DD-PBE0 on HSE06 geometries gives the point defect W_Si in 4H-SiC (4H phase, S = 3/2 center at the Si h site, net charge -1 e, local symmetry close to C_3v) an integrated spin density summed over all C sites of 0.61 electrons, an integrated spin density summed over all Si sites of 0.80 electrons and an integrated spin density summed over all W sites of 1.59 electrons.